{"compound": "ordered Sn0.25Si0.75S2", "space_group": "Pmmm, #47", "method": "DFT (PBEsol)", "volume [Å³/atom]": 19}
{"compound": "GaAlO3", "space_group": "Cm, #8", "system": "ε_biax = +1.5% in the (001) plane, all other strains zero", "method": "DFT (PBEsol)", "mean distance to the nearest neighbour [Å]": 1.839, "shortest distance from O to its first shell of neighbours [Å]": 1.784, "longest distance from O to its first shell of neighbours [Å]": 2.072}